{"formula": "Ir4Sb3AsTe4", "sg": "P1", "xc": "hybrid DFT (HSE06)", "V/N [Å^3/atom]": 21.3}
{"formula": "Y4Cu3AgSe8", "sg": "P3m1", "xc": "hybrid DFT (HSE06)", "V/N [Å^3/atom]": 24.1}
{"formula": "InAlGa2As2P2", "sg": "Pm", "xc": "hybrid DFT (HSE06)", "V/N [Å^3/atom]": 22.8}
{"formula": "HfPTe", "sg": "Immm", "xc": "DFT (PBEsol)", "V/N [Å^3/atom]": 21.7}
{"formula": "RbCdInBr6", "sg": "P312", "xc": "DFT (r2SCAN)", "V/N [Å^3/atom]": 36.9}
{"formula": "NaAg3ZrSe2S2", "sg": "Cmm2", "xc": "DFT (PBEsol)", "V/N [Å^3/atom]": 25.4}
{"formula": "YNbSi", "sg": "I4/mmm", "xc": "DFT (r2SCAN)", "V/N [Å^3/atom]": 20.7}
{"formula": "Li3Lu3Se5S", "sg": "Cm", "xc": "r2SCAN+rVV10", "V/N [Å^3/atom]": 21.3}
{"formula": "Zn3TeS2", "sg": "Cmc21", "xc": "PET-OMAD-S (machine-learned potential)", "V/N [Å^3/atom]": 21.8}
{"formula": "TaV5Ni2", "sg": "P-4m2", "xc": "DFT (r2SCAN)", "V/N [Å^3/atom]": 13.1}
{"formula": "NiBi4", "sg": "P4/nbm", "xc": "DFT (PBEsol)", "V/N [Å^3/atom]": 26.3}
{"formula": "RhZnSb", "sg": "F-43m", "xc": "r2SCAN+D3(BJ)", "V/N [Å^3/atom]": 18.4}